GeHf2N4 in P21/m, #11 by PBEsol (remark: doubtful) => directionally averaged hole effective mass (harmonic mean) 1.283 m_0
K2PdC2 in P-3m1, #164, -0.75% biaxial strain in the (10-10) plane by r2SCAN (remark: doubtful) => directionally averaged hole effective mass (harmonic mean) 0.726 m_0